formula, space group, case, functional, "E_seg per H atom (bulk → relaxed cleavage surface, negative values weaken cohesion) [eV]", relative shift of the relaxed separation work from the pure-crystal value [%]
copper, "Fm3̄m, #225", "cleavage through a sheet of interstitial H in the (111) plane, 4.52 H per nm² or 1 per 4 primitive cells of the plane, neutral cell, cut between atomic planes 2.06 Å apart", DFT-r2SCAN, -0.79, -18.3
Co, P63/mmc, "cleavage through a sheet of interstitial H in the (0001) plane, 6.37 H per nm² or 1 per 3 primitive cells of the plane, neutral cell, cut between atomic planes 1.98 Å apart", DFT-PBEsol, -0.63, -12.6